DFT results

[HSE06 on r2SCAN geometries] underdense amorphous InGaZnO₄ of density 5.24 g/cm³, O atom (bonded to 1 In and 3 Zn; 3.98 Å from the defect) at an O vacancy holding two H (charge +2; as one H on metal and a hydroxyl; the missing O was bonded to 2 Ga and 1 Zn; nearest metals Ga at 1.7 Å, Ga at 1.9 Å, In at 4.0 Å, Ga at 4.0 Å and Zn at 4.2 Å) (remark: such values missed their lab check; a learned potential made the glass): ¹⁷O C_Q = -1.91 MHz
[r2SCAN] non-crystalline In–Ga–Zn oxide with [In]:[Ga]:[Zn] = 4:2:3, O atom (bonded to 1 In, 1 Ga and 2 Zn; 3.24 Å from the defect) at an O vacancy (charge 0; the missing O was bonded to 1 In, 1 Ga and 1 Zn; nearest metals In at 1.4 Å, Zn at 1.9 Å, Zn at 2.7 Å, Ga at 3.1 Å and In at 3.4 Å) (remark: not checked against measurements; a learned potential made the glass; with the core hole its sign may differ): O 1s BE shift (initial state only) vs. mean O BE of the defect-free film = 0.28 eV, defect-induced initial-state shift in the O 1s binding energy of the same atom = -0.08 eV
[r2SCAN+rVV10] tetragonal (P42/nmc) HfO2 with W on 6.25% of the cation sites and compensating vacancies on 3.12% of the cation sites, stress-free, one quasi-random Hf29W2O64 cell (remark: the tetragonal cell is distorted, and is tetragonal only on average): mean net Bader charge of W = 3.13 e, mean net Bader charge of Hf = 2.73 e, mean net Bader charge of O = -1.34 e
[r2SCAN] amorphous In₂O₃ (a-In₂O₃), O atom (bonded to 4 In; 3.66 Å from the defect) at an O vacancy holding two H (charge 0; as two H on metals; the missing O was bonded to 4 In; nearest metals In at 2.1 Å, In at 2.4 Å, In at 2.7 Å, In at 2.8 Å and In at 3.5 Å) (remark: not checked against measurements; a learned potential made the glass; includes a lasting rearrangement of the glass; with the core hole its sign may differ): O 1s BE shift (initial state only) vs. mean O BE of the defect-free film = 0.12 eV, defect-induced initial-state shift in the O 1s binding energy of the same atom = -0.10 eV
[ωB97M-V/SMD//B3LYP-D4] H₃PO₄-induced splitting of GeCl₃-OGeH₃ (GeO₂ model cluster) at its Ge–O bond under aqueous conditions, plus 3 explicit H2O, etchant conc. 1 M, proceeding associatively (remark: this method missed its lab check): relative electronic energy of the product complex (separated reactants set to zero) = -35.0 kJ mol⁻¹
[PBEsol on HSE06 geometries] diamond cubic silicon, interstitial H (Hᵢ), charge 0, spin 1/2, about D3d symmetry, nucleus: Si with 4 Si at 2.35 to 2.36 Å, 5.69 Å from the atom with the most spin, mean of 6 alike (remark: this charge is never the stable one; probably depends on the cell's size; the isotropic part lacks core polarization): A_iso(²⁹Si) = -25.7 MHz, ²⁹Si anisotropic HFCC A_aniso (A∥ = A_iso + 2A_aniso) = -0.68 MHz
[HSE06 ΔSCF on r2SCAN+rVV10 geometries] dehydrated amorphous SiO₂ with strained, exposed Si sites and 1.4 free OH/nm², surface O atom (bonded to Si, and to Hf of the adsorbate; 0.3 Å below the adsorbate-free surface's top heavy atom; one of 2 alike) beside reacted Hf(OMe)4 (split into C3H9HfO3 (on O and Si) and CH3O (on Si)), adsorbate coverage of 0.69 per nm² (remark: its lab check passed, but had no case like this; one small patch, and a learned potential made the glass; the surface is metastable, as it has a lower form; other products may be lower): O 1s core-electron binding energy (CEBE) from the adsorbate-free substrate's vacuum level on a scale anchored to one measured line = 536.26 eV, ΔEB(O 1s) relative to the substrate line = -1.90 eV
[rev-vdW-DF2] reaction of Al(C₂H₅)* with H* forming Al* and C₂H₆* on Al/Co-terminated CoAl(110) (remark: this method missed its lab check): reaction barrier referenced to the separately adsorbed reactants = 1.88 eV